DFT-r2SCAN gives Fe₂CdTe₄ (#121) a shear modulus of 12 GPa and a Young's modulus of 31 GPa.